Computed values

When Ba$_3$Ti$_3$O$_{12}$B$_2$ (P-62m, No. 189) is calculated with hybrid DFT (HSE06), the theoretical minimum direct band gap is 4.19 eV.
We ran hybrid DFT (HSE06) on Be$_2$CaAs$_2$ (P-3m1, No. 164) and found that its theoretical minimum direct band gap is 2.10 eV.
When AlLiB$_4$C$_4$ (C2/m, No. 12) is calculated with hybrid DFT (HSE06), the theoretical minimum direct band gap is 1.42 eV.
We ran DFT (r2SCAN) on Ga$_2$Mg$_2$O$_5$ (P2, No. 3) and found that its theoretical minimum direct band gap is 2.06 eV.